Simulation summary

Compound, Theory, Result
"S in a void of the film (site 3, with 2 Ti and 4 Ge as neighbours) at a contact of amorphous Ti0.50(Si,Ge)0.50 on Si0.5Ge0.5, wide sample 3", "PET-MAD (a learned potential, unrelaxed)", segregation energy E_seg from the bulk 0.000882 eV
"B for Ge in plane 2 (site 4, with 1 Ti, 3 Ge and 1 Si as neighbours) at a contact of amorphous Ti0.33(Si,Ge)0.67 on Si0.5Ge0.5, sample 4", "a tunnelling model on r2SCAN (VASP, relaxed)", log₁₀(ρ_c in Ω·cm²) -9.14
a Σ13(510) grain boundary in W with B in hole 1, "r2SCAN (our DFT code, on a learned potential's structure, lead ang: 30)", RA product 1.073 fΩ m²
Σ13(510) Mo grain boundary with C at interstitial site 3 and substitutional S at the tight site, PET-MAD (a learned potential), ΔE_seg per defect -1.65 eV; γ_GB -0.409 J m⁻²; grain boundary excess volume 0.844 angstrom
"Ga_Si defect coordinated to 2 Ge and 2 Si at site 2 in plane 2 of Si0.5Ge0.5/a-Ti0.50(Si,Ge)0.50 junction sample 3", "PET-MAD (a learned potential, unrelaxed)", segregation energy E_seg from the bulk -0.0386 eV
"In for Si in plane 2 (site 1, with 4 Si as neighbours) at a contact of amorphous Ti0.33Si0.67 on Si, sample 1", "PET-MAD (a learned potential, unrelaxed)", segregation energy E_seg from the bulk -0.107 eV
(11-22) grain boundary in ruthenium doped interstitially with carbon at position 2, "r2SCAN (our DFT code, on a learned potential's structure)", RA product 0.5893 fΩ m²
"(10-15) GB in Ru with interstitial O at site 2 and with S and C substituting for Ru at the expanded and compressed sites, respectively", DFT-r2SCAN, ΔE_seg per defect -1.29 eV; γ_GB 0.0461 J m⁻²; grain boundary excess volume 1.13 angstrom; RA product 0.9812 fΩ m²
Ru (11-21) GB containing a vacancy at its loose site, PET-MAD (a learned potential), ΔE_seg per defect -0.889 eV; γ_GB 1.72 J m⁻²; grain boundary excess volume 0.407 angstrom
2-fold supercell of the (10-11) ruthenium grain boundary with sulfur in interstice 2 and the host atom removed from the spacious site, PET-MAD (a learned potential), ΔE_seg per defect -1.05 eV; γ_GB 0.497 J m⁻²; grain boundary excess volume 0.668 angstrom
"substitutional Sb on Ge site 4 of plane 4, with 3 Ge and 1 Si nearest neighbors, in sample 2 of an amorphous Ti0.50(Si,Ge)0.50 contact to Si0.5Ge0.5", "a tunnelling model on r2SCAN (VASP, relaxed, spin orbit: False)", log₁₀(ρ_c in Ω·cm²) -9.49
Σ13(510) boundary of Mo with S segregated to the compact substitutional site, "LDA (SIESTA, on a learned potential's structure, single-ζ)", RA product 0.9338 fΩ m²